Formula, Space group, System, Theory, Strain-induced change in total energy [meV atom⁻¹], Mean in-plane stress (negative in compression) [GPa]
GeBi₂Sb₂Te₇, P3m1, (0001) in-plane biaxial strain of +3%, LDA, 12.13, 2.127
ordered W₀.₅Mo₀.₅N, R3, (112̄0) in-plane biaxial strain of +2.4%, MACE-MPA-0 (machine-learned potential), 28.38, 18.20
Ti4C3N, R-3m, -0.75% biaxial strain in the (0001) plane, MACE-MPA-0 (machine-learned potential), 2.153, -4.596
lanthanum iron aluminum oxide (La₂FeAlO₆), R3̄, (0001) in-plane biaxial strain of +1%, MACE-MPA-0 (machine-learned potential), 2.551, 3.415